HSE06 on r2SCAN geometries gives a Zn atom (bonded to 5 O; to 4 O without the defect; 2.77 Å from the defect) at interstitial H (charge -1; as a hydroxyl; nearest metals In at 2.5 Å, In at 2.5 Å, In at 2.7 Å, Zn at 2.8 Å and Zn at 2.8 Å) in non-crystalline InGaZnO$_4$ formed by cooling at 3 kelvin per picosecond (remark: such values missed their lab check; a learned potential made the glass; it may ionize in a larger cell; metals trap two of the electrons, and in HSE06 such forms are almost never as stable as charge +1; includes a lasting rearrangement of the glass) a ⁶⁷Zn NMR quadrupolar coupling parameter C_Q of -18.3 MHz.